Cr$_{2}$MoO$_{9}$ in Cmmm, No. 65 by PW91 → DOS near E$_{F}$ (about ±0.4 eV) 0.331 states/eV per atom
TaSi$_{5}$C$_{5}$Sn in P3m1, No. 156 by DFT-LDA → DOS near E$_{F}$ (about ±0.4 eV) 0.275 states/eV per atom
Li4Fe3CoO8 in R-3m by GGA-PBEsol (remark: doubtful) → DOS near E$_{F}$ (about ±0.4 eV) 0.492 states/eV per atom
Mg$_{7}$V in I4/mmm, No. 139, biaxially strained by -2.4% in the (110) plane by LAK → DOS near E$_{F}$ (about ±0.4 eV) 0.407 states/eV per atom, largest atomic spin magnetic moment 2.777 μB
ZrP$_{2}$ in Pnma, No. 62, -0.5% [010] uniaxial strain by GGA-PBEsol (remark: doubtful: the average over energy may be far from the value at the Fermi level itself, and can even change the other way) → DOS near E$_{F}$ (about ±0.4 eV) 0.185 states/eV per atom
BaVO$_{2}$S in Pmm2, No. 25, ferromagnetic order by GGA-PBEsol → DOS near E$_{F}$ (about ±0.4 eV) 0.442 states/eV per atom, near-E$_{F}$ spin polarization 65.00 %, largest atomic spin magnetic moment 0.730 μB
NbW$_{2}$C$_{3}$ in P$\bar{6}$m2, No. 187, P3m1-ordered, unlike-pair fraction 33% by rSCAN (remark: doubtful) → DOS near E$_{F}$ (about ±0.4 eV) 0.292 states/eV per atom
PbSiGe$_{2}$ in P$\bar{4}$m2, No. 115, ordered variant in P$\bar{4}$m2 by GGA-PBEsol → DOS near E$_{F}$ (about ±0.4 eV) 0.138 states/eV per atom